DFT results

- trigonal Ge₂As₂Te₅(0001) with a monoclinic CaGa₄O₇(110) overlayer: r2SCAN+rVV10 ideal work of separation 0.540 J/m^2, shortest nearest-neighbour distance across the interface 2.57 angstrom, interface dipole potential 0.603 eV
- hexagonal MoSe₂(0001) deposited on cubic SrTe(100): r2SCAN+rVV10 with HSE06 band edges VBO (film − the substrate) -0.559 eV, CBO (film − the substrate) -1.35 eV
- tetragonal TiH₂(112) with an orthorhombic Fe₃C(010) overlayer: r2SCAN+rVV10 ideal work of separation 3.90 J/m^2, shortest nearest-neighbour distance across the interface 1.79 angstrom, Φ(film) − Φ(substrate) 1.05 eV
- R-3 Y6WO12(01-12) on P42/mnm SnO2(100): r2SCAN+rVV10 with HSE06 band edges VBO (film − the substrate) 1.35 eV, CBO (film − the substrate) 2.92 eV
- trigonal Cs₂PtC₂(10-10) deposited on tetragonal AlInP₂(112) [zincblende (110)]: r2SCAN+rVV10 with HSE06 band edges VBO (film − the substrate) 1.89 eV, CBO (film − the substrate) 1.22 eV
- tetragonal ZnF₂(101) deposited on orthorhombic Mg₂PN₃(100): r2SCAN+rVV10 with HSE06 band edges VBO (film − the substrate) -2.75 eV, CBO (film − the substrate) -1.75 eV
- PrPd₂Si₂ (I4/mmm), (102) surface plane: r²SCAN work function Φ 3.6 eV
- TbCr₂Si₂C (P4/mmm): r²SCAN (remark: 4f moments left out) largest atom-resolved magnetic moment 1.36 Bohr magnetons, magnetization 0.00 T, absolute spin polarisation at the Fermi level 0.00 %, energy of the lowest non-ferromagnetic order relative to the ferromagnetic state -17 meV per magnetic atom